With r2SCAN+rVV10, we obtain for Ti3AlP4 [P3m1, no. 156] an average volume per atom of 16.4 A^3/atom. Calculations on Cu3AsP [Cmcm] with r2SCAN+rVV10 yield an average volume per atom of 15.0 A^3/atom. With DFT (PBEsol), we obtain for Ir2MoGa [I4/mmm] an average volume per atom of 14.3 A^3/atom. With r2SCAN meta-GGA, we obtain for Ba2Bi2OSe4 [C2/m, no. 12] an average volume per atom of 31.1 A^3/atom. With r2SCAN meta-GGA, we obtain for BeNi4Al6SiO16 [I-42d, no. 122] an average volume per atom of 9.0 A^3/atom. With r2SCAN meta-GGA, we obtain for YTa2Co9 [R-3m] (no spin) an average volume per atom of 12.4 A^3/atom. With r2SCAN meta-GGA, we obtain for CaFe2ScN3 [R3m, no. 160] an average volume per atom of 11.7 A^3/atom. Calculations on Mg11Ni2Mn7Ge10O40 [R-3m, no. 166] with r2SCAN meta-GGA yield an average volume per atom of 10.4 A^3/atom. Calculations on SrNiN [Cmcm] with r2SCAN meta-GGA yield an average volume per atom of 18.4 A^3/atom. Calculations on MnAlZrO5 [Pbam] with r2SCAN+U yield an average volume per atom of 10.1 A^3/atom. With vdW-DF-cx, we obtain for HfPtGe [Pnma] an average volume per atom of 16.6 A^3/atom. Calculations on YGa3Ge [C2/m] with r2SCAN meta-GGA yield an average volume per atom of 19.7 A^3/atom.